formula & symmetry & theory & total energy with respect to the Pnc2-ordered phase [meV/atom] \\
\hline
orthorhombic MnZnF4 & P2_12_12 & PET-OMat-S (machine-learned potential) & 1.414 \\